Calculated properties

## Dy2Zr2N3 [C2/m]
DFT (r2SCAN) results
G-modulus: 108 GPa
E: 264 GPa

## (210) intermetallic HfNb2Re surface [Fm-3m, no. 225]
DFT (r2SCAN) results
workfunction: 3.89 eV

## orthorhombic BaCl2 [Pnma, no. 62]
derived from HSE06, and from the study of self-trapping (r2SCAN, with the carrier's self-interaction removed), with any spin-orbit correction results
calculated E_g (incl. any SOC shift) − STH level depth: 3.34 eV

## barium tin sulfide (BaSnS3) [Pnma, no. 62]
DD-r2SCANH with spin-orbit coupling results
calculated electronic band gap: 1.97 eV

## barium bismuth oxide (BaBi2O6) [P-31m, no. 162]
evGW0 results
calculated electronic band gap: 3.39 eV
experimental value: optical gap = 1.93 eV (diffuse reflectance)

## MoSi2O6 [C2/c]
r2SCAN+U results
ρ: 3.73 g/cm3
signed distance to the hull of all other phases (positive above): 85 meV atom⁻¹

## AsPd4Si [Pnma, no. 62]
DFT (r2SCAN) results
formation enthalpy: -0.56 eV atom⁻¹

## zirconium aluminum carbide (Zr3Al3C5) [P63/mmc, no. 194], (0001) facet, slab: large
the study of adsorption in BEEF-vdW (on RPBE's structures) results
Bayesian error estimate σ for the adsorption energy of chlorine (BEEF-vdW): 0.15 eV
BEEF-vdW uncertainty in the adsorption energy of OH: 0.19 eV
BEEF-vdW error estimate for the adsorption energy of Cl relative to that of OH: 0.08 eV

## (210) intermetallic Co14Al surface [P42/mnm, no. 136]
DFT (r2SCAN) results
γ_surf: 2.34 J m-2

## strontium bismuth oxide (SrBi5O9) [P1, no. 1]
r2SCAN+rVV10 results
remark: the magnetic order is undecided
magnetic moment: 0.00 μB/atom

## barium yttrium protactinium oxide (Ba2YPaO6) [Fm-3m, no. 225]
DFT (r2SCAN) results
G-modulus: 65 GPa
E: 167 GPa

## zinc phosphide (ZnP) [Pbca, no. 61]
hybrid DFT (HSE06) results
calculated electronic band gap: 1.37 eV

## half-Heusler YNiBi [F-43m]
r2SCAN+rVV10 results
G-modulus: 57 GPa
E: 141 GPa

## B2 YIn [Pm-3m], (110) surface
RPBE results
non-dissociative N2 adsorption energy with the RPBE functional: -0.50 eV

## (02-21) CdHgSeTe surface [R3m, no. 160]
r2SCAN+rVV10 results
γ_surf: 0.41 J m-2

## Y7HfSi8O28 [P1]
hybrid DFT (HSE06) results
calculated electronic band gap: 1.10 eV

## intermetallic Mg2IrGa3 [Cmcm, no. 63]
DFT (r2SCAN) results
formation enthalpy: -0.37 eV atom⁻¹

## barium strontium vanadium oxide (BaSr11V24O72) [Pm, no. 6]
DFT (r2SCAN) results
ρ: 4.25 g/cm3
signed distance to the hull of all other phases (positive above): 4 meV atom⁻¹
energy of cohesion: 5.95 eV atom⁻¹

## scandium gallium oxide (Sc3GaO6) [R-3, no. 148]
hybrid DFT (HSE06) results
calculated smallest direct band-gap energy E_g,dir: 6.37 eV

## lithium gadolinium zinc germanide (LiGdZn2Ge2) [P-3m1, no. 164]
DFT (r2SCAN) results
formation enthalpy: -0.54 eV atom⁻¹

## intermetallic TiIrBe2 [Fm-3m, no. 225]
DFT (r2SCAN) results
remark: +2.30 eV and +1.67 eV on other faces
E_ads(H) − E_ads(N) (r2SCAN): 1.482 eV

## silver magnesium aluminum sulfide (AgMg2AlS4) [Pmn21, no. 31]
DFT (r2SCAN) results
self-trapping energy of the hole polaron: 0.14 eV
ε_STH − ε_VBM: 0.50 eV

## intermetallic La2Pt2Bi [P4/mbm, no. 127]
DFT (r2SCAN) results
remark: with spin-orbit coupling
signed distance to the hull of all other phases (positive above): 54 meV atom⁻¹

## Ca3OSi [Pnma, no. 62]
the study of doping limits (r2SCAN+rVV10, against HSE06's band edges) results
n-type Fermi-level pinning position below the conduction band edge: -0.45 eV
VBM-referenced Fermi energy at the hole-doping limit: -0.88 eV